First-principles data

v2-sregTM gives CHf$_3$N$_2$Nb in #44 a theoretical band gap of 0.00 eV.
HISS gives the (0001) face of Fe$_3$Ni in #166 (thickness t = 5.7 Å) a theoretical band gap of 0.00 eV.
mBEEF gives the (10-10) face of BaGaPd$_2$ in #194 (thickness t = 11.4 Å) a theoretical band gap of 0.00 eV.
rVV10 predicts that an ultrathin sheet of MoS$_3$SeV in #8 (layer number N = 1) has a theoretical band gap of 0.00 eV.
GGA-PBEsol predicts that SrPd2Sb2 in P4/nmm has a theoretical band gap of 0.00 eV. Experiment gives it a band gap of 0 eV (CaBe2Ge2 type, a metal, no gap).
GGA-PBEsol gives the (11-20) face of CRhV$_2$ in #160 (thickness t = 4.3 Å) a theoretical band gap of 0.00 eV.
HSE predicts that AgAs$_2$CuO$_4$ in #1 has a theoretical band gap of 3.38 eV.
v2-sregTM gives AgAl$_3$ in #59 a theoretical band gap of 0.00 eV.
optB88-vdW predicts that the (11-20) face of Co$_4$CuPt$_2$ in #166 (thickness t = 5.2 Å) has a theoretical band gap of 0.00 eV.
HSE predicts that the (11-20) face of BiKTe$_2$ in #166 (thickness t = 6.8 Å) has a theoretical band gap of 1.15 eV.
HSE gives AsBaHMg in #156 a theoretical band gap of 2.47 eV.
DFT-LDA predicts that the (110) face of Pd$_8$Sn in #139 (thickness t = 11.7 Å) has a theoretical band gap of 0.00 eV.